Simulation summary

cubic Er2Pt2O7 (Fd-3m, no. 227); HSE06 (remark: 4f levels left out); calculated band gap 3.23 eV
tetragonal LaMnPN (P4/nmm, no. 129); r²SCAN, from the optical spectrum; Drude plasma frequency 1.91 eV
tetragonal KAl2Ge2 (I4/mmm, no. 139); r2SCAN; magnetic moment per atom 0.00 μB/atom
tetragonal Ba2HfO4 (I4/mmm, no. 139); r²SCAN+rVV10; ρ_calc 7.42 g cm⁻³; formation energy ΔEcp relative to the most competing phases -9 meV atom⁻¹; cohesive energy per atom 6.71 eV atom⁻¹
orthorhombic BiCuTe2 (Pnma, no. 62); r²SCAN+rVV10; largest eigenvalue of κ_lat (r2SCAN, phonon BTE, T = 300 K) 1.80 W/mK
cubic Ga4As3P (P-43m, no. 215); r²SCAN+rVV10; shear modulus 50 GPa; Young's modulus 124 GPa
CuAu-I-type MnPt; r²SCAN, with independent particles; 193 nm k value of the film 1.86; film refractive index at 193 nm 1.43; film thickness required to reach an optical density of 3 at 193 nm 59 nm
rhombohedral Si8Te7Se (R3m, no. 160); r²SCAN+rVV10; compression modulus 41 GPa